Computed values

1. YCo3O6 [C2/c]: HSE06 κ_L along the highest-κ_L direction (BTE, HSE06, 300 K) 41.06 W/mK
2. periclase (MgO), temperature: 400, grain: 20: r²SCAN c-axis κ_lat at 400 K from first-principles Boltzmann transport (r²SCAN) 41.32 W/mK